DFT results

Calculations on vacancy-compensated La-doped Pca2₁ ZrO2, La on 6.25% of cation sites and vacancies on 1.56% of O sites (film orientation (111), biaxial strain -2%, one Zr30La2O63 SQS, switching path: uniform, polar ↔ spacer layer swap) with GGA-PBEsol (remark: not checked against measurements) yield a switching barrier Eb of 31.9 meV per formula unit, an energy difference between the reversed and initial states at fixed dopant positions of 29.0 meV per formula unit and a Ps along c (ΔP/2) of 45.0 μC cm⁻². Calculations on wurtzite ZnO with Mn on 8.33% of the cation sites (stress-free, one quasi-random Zn44Mn4O48 cell, uniform polarization reversal through the layered hexagonal structure) with r2SCAN meta-GGA (remark: not checked against measurements; a structure has almost no gap, so the k-mesh may be too coarse) yield a switching barrier Eb of 110.3 meV per formula unit and an energy difference between the reversed and initial states at fixed dopant positions of 0.0 meV per formula unit. Calculations on polar orthorhombic (Pca21) Hf0.5Zr0.5O2 with Y on 6.25% of the cation sites and W on 3.12% of the cation sites (zero stress, one Zr15Hf14Y2WO64 SQS supercell, coherent switching, oxygen moving across the cation planes, Pbcm pathway) with GGA-PBEsol (remark: not checked against measurements) yield a switching barrier Eb of 149.8 meV per formula unit, an energy difference between the reversed and initial states at fixed dopant positions of 1.6 meV per formula unit and a Ps along c (ΔP/2) of 67.3 μC cm⁻². With GGA-PBEsol, we obtain for wurtzite BeO with 8.33% Zn on the cation sublattice (σ = 0, Be44Zn4O48 SQS (one configuration), homogeneous P reversal, wurtzite → h-BN-like → inverted wurtzite) (remark: not checked against measurements) a switching barrier Eb of 278.1 meV per formula unit and an energy difference between the reversed and initial states at fixed dopant positions of 0.1 meV per formula unit. Calculations on polar orthorhombic (Pca21) Hf0.5Zr0.5O2 with Ba on 3.12% of the cation sites and compensating vacancies on 1.56% of the O sites ((001) film at -2% biaxial strain, one quasi-random Zr16Hf15BaO63 cell, lowest unconstrained path found for polarization reversal in 32 formula units) with HSE06 on r2SCAN+rVV10 geometries (remark: not checked against measurements) yield a switching barrier Eb of 31.6 meV per formula unit. Calculations on vacancy-compensated Eu-doped Pca2₁ HfO2, Eu on 12.5% of cation sites and vacancies on 3.12% of O sites (zero stress, one Hf28Eu4O62 SQS supercell, coherent switching, oxygen moving across the cation planes, Pbcm pathway) with DFT-LDA (remark: not checked against measurements) yield a switching barrier Eb of 174.0 meV per formula unit, an energy difference between the reversed and initial states at fixed dopant positions of 25.2 meV per formula unit and a Ps along c (ΔP/2) of 70.1 μC cm⁻². With GGA-PBEsol, we obtain for Sr/Zr co-substituted wurtzite AlN with cation-site fractions of 25% Sr and 25% Zr (zero stress, one Al24Sr12Zr12N48 SQS supercell, best unconstrained minimum-energy path found for switching 48 f.u.) (remark: not checked against measurements; the path passes a structure below both polar states) a switching barrier Eb of 14.4 meV per formula unit. With DFT-LDA, we obtain for wurtzite AlN with Zn on 8.33% of the cation sites and Zr on 8.33% of the cation sites ((0001) film at +2% biaxial strain, one quasi-random Al40Zn4Zr4N48 cell, uniform polarization reversal through the layered hexagonal structure) (remark: not checked against measurements) a switching barrier Eb of 199.7 meV per formula unit, an energy difference between the reversed and initial states at fixed dopant positions of -2.2 meV per formula unit and a Ps along c (ΔP/2) of 114.7 μC cm⁻². With r2SCAN+rVV10, we obtain for polar orthorhombic (Pca21) HfO2 with Gd on 6.25% of the cation sites and compensating vacancies on 1.56% of the O sites ((001) film at -1% biaxial strain, one quasi-random Hf30Gd2O63 cell, uniform polarization reversal through the tetragonal structure) (remark: not checked against measurements; the tetragonal structure is distorted) a switching barrier Eb of 73.9 meV per formula unit, an energy difference between the reversed and initial states at fixed dopant positions of 25.6 meV per formula unit and a Ps along c (ΔP/2) of 51.7 μC cm⁻². With GGA-PBEsol, we obtain for wurtzite ZnO with 8.33% Cd on the cation sublattice ((0001) film, -3% biaxial strain, Zn44Cd4O48 SQS cell, homogeneous polarization switching via the h-BN-like structure) (remark: not checked against measurements) a switching barrier Eb of 345.3 meV per formula unit, an energy difference between the reversed and initial states at fixed dopant positions of 0.0 meV per formula unit and a Ps along c (ΔP/2) of 97.1 μC cm⁻². Calculations on wurtzite AlN with Zn on 16.7% of the cation sites and Si on 16.7% of the cation sites ((0001) film at +3% biaxial strain, one quasi-random Al32Zn8Si8N48 cell, lowest unconstrained path found for polarization reversal in 48 formula units) with r2SCAN+rVV10 (remark: not checked against measurements) yield a switching barrier Eb of 83.6 meV per formula unit. Calculations on wurtzite AlN with Be on 25% of the cation sites and Si on 25% of the cation sites (stress-free, one quasi-random Al24Be12Si12N48 cell, lowest unconstrained path found for polarization reversal in 48 formula units) with GGA-PBEsol (remark: not checked against measurements) yield a switching barrier Eb of 86.6 meV per formula unit.